## Mo3Sc2Si4 (Pnma, orthorhombic)
r2SCAN results
Sc 3d PDOS per atom integrated over occupied states: 2.0
occupied Sc 3d band center relative to the Fermi level: -2.46 eV
Mo 4d PDOS per atom integrated over occupied states: 5.5
occupied Mo 4d band center relative to the Fermi level: -2.73 eV
Si 3p PDOS per atom integrated over occupied states: 2.8
occupied Si 3p band center relative to the Fermi level: -3.74 eV